Calculated properties

* ilmenite-type NiTiO3, +1.5% uniaxial strain along [1-100]: r²SCAN0 (remark: not the ground state) calculated bandgap 5.52 eV